Computed values

(10-10)-oriented Ga6 Sc1 Y2 surface in P6/mmm, 6.3 Å thick
functional: LDA
work function: 4.46 eV

(001)-oriented Ge2 La1 Pt1 surface in Cmcm, 6.6 Å thick
functional: HSE06
work function: 3.84 eV

Fe, (0001)-cut slab, ~8 Å thick, outermost Fe replaced by In
functional: r2SCAN
remark: doubtful
work function: 2.72 eV

(10-10)-oriented As1 Mg1 Ru1 surface in P-62m, 17.3 Å thick
functional: rMS-RPBEl
work function: 4.06 eV